DFT results

Gd2InSbO7 [Imma, orthorhombic] by HSE06, on the structure from r2SCAN -> electronic permittivity 3.94
tetragonal TlInTe2 [I4/mcm, tetragonal] by r2SCAN -> electronic permittivity 10.58, lowest optical vibration at Γ 15 cm⁻¹, highest vibration at Γ, with the longitudinal shift 186 cm⁻¹
CdNiP2O7 [C2, monoclinic] by HSE06, on the structure from r2SCAN+U -> electronic permittivity 3.02
Tl2SeCl6 [Fm-3m, cubic] by HSEsol -> electronic permittivity 4.36, lowest optical vibration at Γ 24 cm⁻¹, highest vibration at Γ, with the longitudinal shift 324 cm⁻¹